Calculated properties

* O3-NaTiO2 [R-3m]: r²SCAN (remark: the magnetic order is undecided) magnetic moment per atom 0.00 Bohr magnetons per atom
* Tb$_5$GeSi$_2$ [Cmcm]: r²SCAN shear modulus G 52.8 GPa, E 128 GPa
* DyWB$_4$ [Pbam]: r²SCAN E$_f$ -0.65 eV atom⁻¹
* Na$_2$Ti$_2$O$_5$ [C2/m]: r²SCAN volume per atom 13.5 Å³/atom